DFT results

When the abstraction Sn(CH3)4(g) + Cl(g) → Sn(CH2)(CH3)3(g) + HCl(g) is calculated with ωB97X-D3(BJ), the entropy change of the reaction at 298 K and 1 bar is 56.0 J/(mol K) and the ΣZPE(products) − ΣZPE(reactants) is -18.5 kJ mol⁻¹.
When the gas-phase reaction Mo(MeCp)(CO)(NO) + SiH3NHSiH3 → MoH(N(SiH3)2)(MeCp)(CO)(NO) (second reactant: a molecular model of an imide bridge; surface modeled: silicon nitride) is calculated with ωB97X-D3(BJ) (remark: the path may end in a higher isomer of the product), the entropy change of the reaction at 298 K and 1 bar is -200.2 J/(mol K) and the ΣZPE(products) − ΣZPE(reactants) is 0.3 kJ mol⁻¹.